Compound & Case & Theory & Remark & Result \\
\hline
perovskite cell of 8 CaTiO$_3$ units with co-substitution of 1 Ca by Nd and 1 Ti by Al & one quasi-random cell, stress-free, space group P1, pseudocubic axes a ≤ b ≤ c, single domain at 0 K and fixed strain & PBEsol & the same calculation in r2SCAN+rVV10 missed its lab check; the perovskite cell's tilts and polarity may come from its cation order; the cell is polar, so this may be a frozen ferroelectric's response; r2SCAN+rVV10 overestimates undoped CaTiO3's permittivity & dielectric constant along b between fields of ±1 MV/cm 135; ΔP$_b$ at 1 MV/cm (stiffer polarity) 11.79 μC/cm2; stored energy density ∫E dP from 0 to 1 MV/cm along b, on the stiffer side of the P–E curve 4.75 J/cm³; b-axis polarisation at 1 MV/cm relative to zero field (softer sense) 11.97 μC/cm2; stored energy density at 1 MV/cm along the b axis for the softer field polarity 4.73 J/cm³ \\
BaZrO$_3$ perovskite (1 Mg_Zr + 1 O vacancy per 8 f.u.) & lowest arrangement found, stress-free, space group Cm, pseudocubic axes a ≤ b ≤ c, single domain at 0 K and fixed strain & LDA & not checked against measurements; functionals disagree on whether it's polar; the cell is polar, so this may be a frozen ferroelectric's response & c-axis relative permittivity between −1 and +1 MV/cm 45.7; P$_{ind}$ (1 MV/cm, c axis, stiffer polarity) 3.92 μC/cm2; volumetric energy density stored at a c-axis bias of 1 MV/cm of the stiffer polarity 1.95 J/cm³; P$_{ind}$ (1 MV/cm, c axis, softer polarity) 3.99 μC/cm2; volumetric energy density stored on charging to 1 MV/cm along c with the softer bias polarity 1.98 J/cm³ \\